Calculated properties

HSE gives Sn3S2Se2Te2 [P3m1] (remark: doubtful: it includes the strain energy of another functional's geometry) a formation energy of -0.24 eV per atom.

r2SCAN+D3(BJ)-ATM+SOC gives Sc6Bi3TeSe2 [C2/m] a formation energy of -1.24 eV per atom.

WC gives Pb2SeTe [I-42d] (remark: doubtful: it includes the strain energy of another functional's geometry) a formation energy of -0.16 eV per atom.

GGA-PBEsol predicts that TaGeP [P4/nmm] has a formation energy of -0.53 eV per atom.

r²SCAN gives WTa3Ti2C3 [P3m1] a formation energy of -0.65 eV per atom.

AM05 predicts that CaMg6Sc [P-6m2] (remark: doubtful: it includes the strain energy of another functional's geometry) has a formation energy of -0.03 eV per atom.

GGA-PBEsol predicts that TiZrSr2O6 [Pm] has a formation energy of -3.21 eV per atom.

MS-B86bl predicts that Cd5Hg3S8 [R3m] (remark: doubtful: it includes the strain energy of another functional's geometry) has a formation energy of -0.38 eV per atom.

GGA-PBEsol gives NbCaBa2O6 [C2/m] a formation energy of -2.81 eV per atom.

DFT-LDA gives Al5PSb4 [I-4] (remark: doubtful: it includes the strain energy of another functional's geometry) a formation energy of -0.22 eV per atom.

OFR2 gives Zr3C2S [P6_3/mmc] (remark: doubtful: it includes the strain energy of another functional's geometry) a formation energy of -1.39 eV per atom.

r2SCAN-L predicts that AlNbZrC [P-6m2] has a formation energy of -0.66 eV per atom.

r2SCAN+D3(BJ) gives Al4TiY [F-43m] a formation energy of -0.44 eV per atom.

r²SCAN predicts that Au7Co [Fm-3m] (remark: not the ground state) has a formation energy of 0.07 eV per atom.

MACE-MPA-0+D3(BJ) (machine-learned potential) predicts that Ca2Sr2BaO5 [C2/m] has a formation energy of -2.98 eV per atom.

HSE predicts that Fe6Ni3Si2Ge [Imm2] has a formation energy of -0.28 eV per atom.

vdW-DF-C09 gives AgScTe2 [P-42_1m] (remark: doubtful: it includes the strain energy of another functional's geometry) a formation energy of -0.76 eV per atom.

r²SCAN predicts that V4InC2Sb [P-6m2] has a formation energy of -0.40 eV per atom.

PET-MAD-S 1.6 (machine-learned potential) gives Ga4ScN5 [I4/m] a formation energy of -0.60 eV per atom.

OFR2 predicts that beta-gallium(III) selenide has a formation energy of -0.63 eV per atom. In the lab, Ga2Se3 (phase not stated) shows a formation enthalpy of -405.85 kJ/mol (298 K).

vdW-DF-C09 predicts that W4Rh [R-3m] (remark: doubtful: it includes the strain energy of another functional's geometry) has a formation energy of 0.17 eV per atom.

WC predicts that GaAlSrB2O7 [R3] (remark: doubtful: it includes the strain energy of another functional's geometry) has a formation energy of -2.59 eV per atom.

DFT-LDA predicts that HfPtGe2 [P4/nmm] has a formation energy of -0.63 eV per atom.

PET-MAD-S 1.6 (machine-learned potential) gives ZnPtTi [P4/nmm] a formation energy of -0.62 eV per atom.

MS1 predicts that BiBa4TeSBr [I-4m2] has a formation energy of -1.82 eV per atom.

r²SCAN gives CuPtHfSi2 [I-4m2] a formation energy of -0.67 eV per atom.

r²SCAN gives NbCu5 [Cmmm] a formation energy of 0.11 eV per atom.

vdW-DF3-opt2 predicts that CdMg3Te2S2 [Cmm2] has a formation energy of -1.01 eV per atom.

r²SCAN gives Fr2GeCl4 [I4/mmm] a formation energy of -1.69 eV per atom.

GGA-PBEsol predicts that WZr3C4 [Amm2] has a formation energy of -0.08 eV per atom.

DFT-LDA predicts that Zn2Mg3Se5 [R-3m] has a formation energy of -0.96 eV per atom.

OFR2 gives PtCuY2 [Fm-3m] a formation energy of -0.75 eV per atom.